1. CaAgTe2 (space group C2): DFT (r2SCAN) net moment 0.0 μB per atom